First-principles data

* Si2CN4 (Aea2, orthorhombic), vanadium atom occupying a silicon lattice site: HSE06 nearest-neighbor V-N distance (charge state +1) 1.76 angstrom, magnitude of the V displacement from its lattice site for defect charge +1 0.02 angstrom, nearest-neighbor V-N distance (charge state 0) 1.83 angstrom, magnitude of the V displacement from its lattice site for defect charge 0 0.12 angstrom, nearest-neighbor V-N distance (charge state -1) 1.90 angstrom, magnitude of the V displacement from its lattice site for defect charge -1 0.22 angstrom
* Al7BN8 (Cm, monoclinic), vanadium atom occupying a boron lattice site, an ordered alloy: HSE06 nearest-neighbor V-N distance (charge state +2) 1.80 angstrom, magnitude of the V displacement from its lattice site for defect charge +2 0.09 angstrom, nearest-neighbor V-N distance (charge state +1) 1.87 angstrom, magnitude of the V displacement from its lattice site for defect charge +1 0.13 angstrom, nearest-neighbor V-N distance (charge state 0) 1.98 angstrom, magnitude of the V displacement from its lattice site for defect charge 0 0.16 angstrom